Computed values

According to r2SCAN on HSE06 geometries, the carbon–yttrium complex (C_O–Y_Hf) in HfZrO4 (hafnium zirconate) (space group Pc) (polar orthorhombic phase, Hf and Zr in alternate (001) planes, charge 0, spin 1/2, on the O site with 2 Hf and 2 Zr at a mean 2.19 Å, about C1 symmetry, nucleus: Hf with 6 O at 2.07 to 2.24 Å and 1 C at 2.41 Å, 2.41 Å from the atom with the most spin) (remark: this charge is never the stable one) has a Voronoi spin population of the atom of 0.049 electrons.
According to r2SCAN on HSE06 geometries, Mg on Si's site next to P on C's site in 4H-SiC (space group P63mc) (4H polytype, charge +2, spin 3/2, on the quasi-cubic site of C and the quasi-cubic site of Si, about C3v symmetry, nucleus: C with 3 Si at 1.85 to 1.89 Å and 1 Mg at 2.09 Å, with the most spin, mean of 3 alike) has a Voronoi spin population of the atom of 0.521 electrons.